Compound & Symmetry & System & Theory & Remark & Volume [Å³ per atom] \\
\hline
Ir7In & Fm-3m & - & SOGGA & - & 14.5 \\
C$_{5}$P$_{4}$ & R3c & - & DFT-LDA & doubtful: it relaxed to a cell whose proportions differ from the given one's by over 8% & 16.9 \\
FeMn3B2 & Fmm2 & - & DFT-LDA & - & 8.3 \\
La$_{2}$SrS$_{2}$F$_{4}$ & I4/mmm & +0.5% (001) biaxial strain & GGA-PBEsol & - & 17.7 \\
Ga$_{2}$BP$_{3}$ & P3m1 & -2.4% uniaxial deformation along [0001] & PET-OMat-S (machine-learned potential) & - & 17.4 \\
FeCo$_{2}$MnN & P4/mmm & - & GGA-PBEsol & - & 10.0 \\
ordered In$_{0.75}$Ga$_{0.25}$Se & R3m & -1.5% (0001) biaxial strain & r2SCAN+D3(BJ)-ATM & - & 27.9 \\
NaRbKAs & F-43m & - & WC & - & 33.2 \\
CuRh$_{2}$Mo & I4/mmm & - & MACE-MPA-0 (machine-learned potential) & - & 13.9 \\
MgCaSrPAs & Cmc2$_{1}$ & at a pressure of 0.5 GPa & r²SCAN & - & 25.7 \\
ordered CsMg$_{0.5}$Zn$_{0.5}$As$_{0.75}$P$_{0.25}$ & Fmm2 & - & GGA-PBEsol & - & 28.2 \\
CsSnGaF6 & P1 & -3.6% uniaxial strain along [001] & AM05 & - & 18.7 \\
GaIrCa$_{2}$N & P4/mmm & - & GGA-PBEsol & - & 18.5 \\
SnTiS$_{3}$Se & Pm & - & r2SCAN+D3(BJ) & - & 22.1 \\
Hf$_{2}$CN & Pnnm & - & PET-MAD-S 1.6 (machine-learned potential) & - & 12.0 \\
Ba5In & P4/mmm & -1.2% biaxial strain in the (100) plane & r²SCAN & - & 56.2 \\